| Compound | Symmetry | Method | Calculated min. direct gap [eV] |
|---|---|---|---|
| Pu₂Cl₃F₂ | C2/m, No. 12 | HSE06 | 0.38 |